compound  symmetry  system  method  result
MgO8Si2Sr3  C2/c, no. 15  temp. 300 K  DFT-r2SCAN  lattice thermal conductivity (a) 2.1 W/(m K); lattice thermal conductivity (b) 1.8 W/(m K); lattice thermal conductivity (c) 2.0 W/(m K)
N6Sc5Y  C2/m, no. 12  temp. 600 K  DFT-r2SCAN  lattice thermal conductivity 7.0 W/(m K); isotopically pure lattice thermal conductivity 7.0 W/(m K); lattice thermal conductivity in 100 nm grains 5.1 W/(m K); lattice thermal diffusivity 2.2 mm²/s; isochoric heat capacity 3.23 MJ/(m³ K); heat capacity weighted anharmonic linewidth percent of frequency 3.9